| Crystal | Space group | Case | Functional | Electron effective mass [m_0] |
|---|---|---|---|---|
| tetragonal ordered InP0.5As0.5 | I-42d | - | PBE+D3(BJ) | 0.02 |
| Mg2Cd3HgTe6 | C2 | - | PBE+D3 | 0.09 |
| Pb2SeS | - | sheet | r²SCAN | 0.16 |
| monoclinic ScAlO3 | Cm | - | PBEsol | 1.90 |